Simulation summary

With HISS, we obtain for Hg3ZnSe2Te2 in Amm2 a volume of 30 Å³/atom.

Calculations on the yttrium scandium aluminum nitride Y2Sc2AlN5 in #71 with PET-OMAD-S (machine-learned potential) yield a volume of 12 Å³/atom.

Calculations on AsPO2F6 in #2 (pressure: 8 GPa) with rVV10 yield a calculated band gap of 4.3 eV.

With HSE06+BSE, we obtain for SrF2 in P42/mnm a binding energy of the lowest direct exciton of 1.776 eV and a refractive index at 589 nm with excitons of 1.511. As measured, SrF2 (Fm-3m) has a refractive index of 1.4392 (at 546 nm, 288 K).